{"formula": "BaPd5Bi2 intermetallic", "sg": "Immm, No. 71", "xc": "r²SCAN", "density of states at the Fermi energy [per eV per atom]": 0.48}